Compound, Space group, Theory, Remark, Alloy formation enthalpy from the R3m parent compounds TlIO3 and TlNbO3 [meV/atom]
NbTl2IO6, #160, GGA-PBEsol, doubtful: the cell and its end members may not have kept one structure, 71.13